ωB97M-V/C-PCM//B3LYP-D4 run on H3PO4/H3O⁺ etching step on Si(OH)2-O in the Si(OH)2O(SiH2O)4 ring model of SiO2, cleaving its Si-O bond in water, reactants plus 3 explicit H2O, preformed etchant complex conc. 1 M, associative mechanism (remark: this method missed its lab check; in ωB97M-V/SMD it lies below a neighboring minimum, so is no barrier from that side; the vibrations don't confirm a saddle) finished: ΔG(TS3, Si–O cleavage) vs. separated reactants at 25 °C = 66.8 kJ mol⁻¹
PBE0-D3(BJ)/SMD//B3LYP-D4 run on hydrolysis of Si-O in Si(OH)F2-OH by water with H3PO4 assisting, in aqueous solution, 1 M etchant, 3 more waters treated explicitly, associative channel (remark: this method missed its lab check; in ωB97M-V/SMD it lies below a neighboring minimum, so is no barrier from that side) finished: free energy of the H-transfer transition state TS3 relative to the isolated reactants at 25 °C = 22.1 kJ mol⁻¹
ωB97M-V/C-PCM//B3LYP-D4 run on reaction in which HF, acting with HCl, splits the Si–O bond of Si(CH3)(OH)2–OSi(OH)3 (a cluster model of a low-dielectric-constant organosilicate) in water, reactants plus 3 explicit H2O, preformed etchant complex conc. 1 M, associative mechanism (remark: this method missed its lab check; in ωB97M-V/SMD it lies below a neighboring minimum, so is no barrier from that side) finished: Gibbs free energy of TS3 (Si-O bond cleavage and H transfer) relative to the separated reactants at 25 °C = 29.6 kJ mol⁻¹
LC-ωPBE-D3(BJ)/SMD//B3LYP-D4 run on Si-N bond breaking by H2O (aqueous, Si3N4 cluster model SiF3-NHSiH3), in neat water with 6 additional explicit waters, associative route (remark: this method missed its lab check; no saddle was found, so a constrained structure stands in for it) finished: ΔG(TS3, Si–N cleavage) vs. separated reactants at 25 °C = -6.6 kJ mol⁻¹
ωB97M-V/SMD//B3LYP-D4 run on aqueous Hf-O scission with H3PO4 as the etching species (Hf(OH)F2-OHf(OH)3 cluster for HfO2), 3 additional explicit waters, etchant concentration 1 mol/L, via initial coordination of the entering group to the metal (remark: this method missed its lab check; no saddle was found, so a constrained structure stands in for it; in ωB97M-V/SMD it lies below a neighboring minimum, so is no barrier from that side; includes the metal's uptake of water; the metal may hold too few waters; forms with a further bridge, which can be much lower, were left out) finished: ΔG(TS3, Hf–O cleavage) vs. separated reactants at 25 °C = -116.5 kJ mol⁻¹
ωB97M-V/C-PCM//B3LYP-D4 run on Ti silicate Ti-O scission by HF2⁻ (TiF3-OSi(OH)3 cluster, aqueous phase), 3 additional explicit waters, etchant concentration 1 mol/L, via initial coordination of the entering group to the metal (remark: this method missed its lab check; in ωB97M-V/SMD it lies below a neighboring minimum, so is no barrier from that side; includes the metal's uptake of water; the metal may hold too few waters; forms with a further bridge, which can be much lower, were left out) finished: free energy of the H-transfer transition state TS3 relative to the isolated reactants at 25 °C = -98.9 kJ mol⁻¹
ωB97M-V/SMD//B3LYP-D4 run on HF2⁻ attack, with NH4⁺ present, on the B-O bond of the BSG cluster B(OH)F-OSi(OH)3 in water, reactants plus 3 explicit H2O, preformed etchant complex conc. 1 M, associative mechanism (remark: this method missed its lab check; no saddle was found, so a constrained structure stands in for it) finished: ΔG(TS3, B–O cleavage) vs. separated reactants at 25 °C = 27.3 kJ mol⁻¹
r2SCAN-D4/SMD//B3LYP-D4 run on aqueous-phase rupture of the Si–O linkage by H3PO4 in titanium silicate modeled as the cluster SiF3-OTi(OH)3, 1 M etchant, 3 more waters treated explicitly, associative channel (remark: this method missed its lab check; the vibrations don't confirm a saddle; includes the metal's uptake of water; the metal may hold too few waters; forms with a further bridge, which can be much lower, were left out) finished: ΔG(TS3, Si–O cleavage) vs. separated reactants at 25 °C = 29.8 kJ mol⁻¹